Cd1 Fe1 O2 in #47
functional: MACE-MPA-0 (machine-learned potential)
remark: doubtful
max. Γ phonon freq. (computed cell): 494.1 cm-1

In1 Ni2 Sn1 in #225, -2% biaxial strain in the (001) plane
functional: SCAN
near-Fermi-level density of states (DOS, window half-width ≈ 0.2 eV): 0.329 states/eV per atom
average electron speed at the Fermi level: 7.913 10⁵ m/s

B6 Co21 Fe2 in #225
functional: DFT (PBE)
maximum site-projected spin moment: 2.850 μB

Ge2 Si2 Sr1 in #164
functional: MACE-MPA-0 (machine-learned potential)
shear modulus (VRH average): 14.11 GPa
polycrystalline Young's modulus (Hill): 38.40 GPa
elastic constant C11: 60.01 GPa
elastic constant C12: 50.11 GPa
elastic constant C13: 30.32 GPa
elastic constant C33: 72.55 GPa

Cr1 I1 P1 in #187, on the lattice of MoPI
functional: r²SCAN+rVV10
net spin moment: 1.00 Bohr magnetons per atom

B2 Mn1 Mo1 in #119
functional: MACE-MPA-0 (machine-learned potential)
V/N: 9.3 Å^3/atom

C1 Nb6 P5 in #10
functional: DFT (PBEsol)
near-Fermi-level density of states (DOS, window half-width ≈ 0.4 eV): 0.579 states/eV per atom

S2 Sc1 Tl1 in #194, -1% biaxial strain in the (10-10) plane
functional: DFT-LDA
energy relative to the unstrained structure: 1.778 meV atom⁻¹
average in-plane normal stress (+ tensile, − compressive): -1.340 GPa

F3 Ga2 In2 P3 in #146
functional: DFT (PBEsol)
computed bandgap: 0.00 eV

Ag1 Sn3 in #65
functional: DFT (PBE)
computed bandgap: 0.00 eV

wurtzite InN in P63mc, -2.25% biaxial strain in the (11-20) plane, other dimensions held
functional: r2SCAN meta-GGA
computed bandgap: 0.18 eV
experimental value: unstrained InN (wurtzite, P63mc): band gap = 0.67 eV (300 K)

Ta5VN3 in Cm
functional: DFT (PBE)
near-Fermi-level density of states (DOS, window half-width ≈ 0.2 eV): 0.417 states/eV per atom